Calculated properties

[HSE06 hybrid DFT] francium nickel selenide FrNi2Se3 (space group R-3m): calculated smallest valence-to-conduction band separation at the same k-point = 1.06 eV, calculated energy gap including spin-orbit interaction = 0.97 eV, calculated SOC-corrected minimum direct gap = 1.01 eV
[r2SCAN+rVV10] calcium antimonide CaSb (space group P-62m): cell volume per atom = 32.1 Å³ per atom
[r2SCAN+rVV10] MnAg2SiSe4 (space group I-42m): slope of E_g versus pressure = 41.6 meV/GPa, calculated dE_g/d ln V = -2.43 eV, calculated a_V (lowest direct gap) = -1.91 eV, logarithmic volume derivative of the magnetic moment = 0.09, bulk modulus of elasticity = 58.3 GPa
[r2SCAN+U] NaNi2(SeO4)2(OH)·H2O (space group Cm): cell volume per atom = 10.5 Å³ per atom
[r2SCAN meta-GGA] intermetallic Pd8In2Bi (space group C2/m): D(E_F) = 0.47 per eV per atom
[r2SCAN meta-GGA] intermetallic ZrTi2W (space group P4/mmm): distance between the nearest titanium and tungsten atoms = 2.71 Å, distance between the nearest zirconium and titanium atoms = 3.04 Å
[r2SCAN meta-GGA] Sr4CN4 (space group Pnma): stiffness coefficient c11 = 123 GPa, stiffness coefficient c12 = 33.8 GPa, stiffness coefficient c13 = 44.6 GPa, stiffness coefficient c22 = 108 GPa, stiffness coefficient c23 = 31.4 GPa, stiffness coefficient c33 = 49.8 GPa
[r2SCAN+rVV10] sodium thallium plutonium bromide Na3Tl3PuBr8 (space group R-3m): cell volume per atom = 32.5 Å³ per atom
[r2SCAN+rVV10] CaMnTe2 (space group P-3m1): principal component of the electric field gradient at the calcium site = -0.76 ×10²¹ V/m², asymmetry parameter η of the Ca EFG tensor = 0.01, abs(C_Q) for Ca = 0.753 MHz, highest zero-field quadrupole resonance frequency of the Ca nuclei = 0.161 MHz, principal component of the electric field gradient at the manganese site = -0.31 ×10²¹ V/m², asymmetry parameter η of the Mn EFG tensor = 0.09
[r2SCAN meta-GGA] iron cobalt aluminum silicide Fe2Co4AlSi (space group R-3m): magnetization M = 1.38 Bohr magnetons per atom; vs measured: Co2FeAl0.5Si0.5 (alloy, Heusler, Fm-3m): saturation moment per atom 1.38 μB (epitaxial film, SQUID magnetometry)
[r2SCAN meta-GGA] intermetallic Ti5CuGa3 (space group P63/mcm): gallium 4p occupation number per atom = 2.6, centroid of the occupied Ga 4p PDOS (E_F = 0) = -2.34 eV
[r2SCAN+rVV10] C4H8CuF2N2O2 (space group P21/c): elastic shear modulus = 10.3 GPa, elastic modulus = 25.8 GPa, negative ratio of transverse to axial strain = 0.26, mass density = 2.13 g/cm3, bulk modulus of elasticity = 15.4 GPa, universal anisotropy factor A_U = 1.2
[r2SCAN meta-GGA] manganese ruthenium iridium silicide MnRuIrSi (space group F-43m), 99Ru Mössbauer effect: asymmetry parameter η of the Ru EFG tensor = 0.00
[r2SCAN meta-GGA] ordered PdIn0.25Ga0.75 (space group R3): cell volume per atom = 15.6 Å³ per atom
[r2SCAN+U] cobalt aluminum osmium oxide CoAlOsO6 (space group P-31c): magnetization M = 0.22 Bohr magnetons per atom
[r2SCAN meta-GGA] Be2Zn2K2Si3O11 (space group Imma): hole eff. mass (b direction) = 6.9 m_0, hole effective mass along the a axis = 8.8 m_0
[r2SCAN meta-GGA] IrCu2Al4 (space group Cmmm): mean atoms-in-molecules (AIM) basin volume for Ir = 33.2 Å3, mean atoms-in-molecules (AIM) basin volume for Cu = 19.3 Å3, mean atoms-in-molecules (AIM) basin volume for Al = 7.1 Å3
[r2SCAN+rVV10] H3PO3 (space group Pna21): effective mass of electrons along the crystallographic c axis = 1.4 m_0, b-axis electron effective mass = 3.3 m_0, electron effective mass m_e* along the a direction = 11 m_0
[r2SCAN with spin–orbit coupling] magnesium manganese carbide MgMn3C (space group P4mm): magnetic anisotropy constant K = -1.18 MJ/m³, magnetocrystalline energy = -0.16 meV per magnetic atom
[r2SCAN meta-GGA] intermetallic Ca2PdPt3Sn4 (space group P-4m2): mean Bader effective charge Q_B of Ca = 1.47 e, mean Bader effective charge Q_B of Pd = -0.70 e, mean Bader effective charge Q_B of Pt = -1.40 e, mean Bader effective charge Q_B of Sn = 0.49 e
[r2SCAN meta-GGA] titanium gold zinc nitride Ti4AuZnN2 (space group P-6m2): intensity reflection coefficient at 450 nm = 54 %, intensity reflection coefficient at 550 nm = 51 %, intensity reflection coefficient at 633 nm = 53 %, intensity reflection coefficient at 650 nm = 54 %
[r2SCAN meta-GGA] zinc blende ZnSe: conduction-band density-of-states effective mass = 0.13 m_0, effective density of states in the conduction band at 300 K = 1.2e+18 per cm³, CB1–CB2 separation = 4.30 eV, effective mass (holes) = 0.65 m_0, valence-band density-of-states effective mass = 2.0 m_0, hole effective density of states (Nv) at 300 K = 6.9e+19 per cm³; vs measured: hole mass 0.6 m_e (zincblende, 300 K)
[r2SCAN meta-GGA] hafnium aluminum nitride Hf3Al2N (space group P4132): compression modulus = 159 GPa
[r2SCAN meta-GGA] aluminum metaphosphate (space group Cc): energy offset between the first and second valence bands = 0.10 eV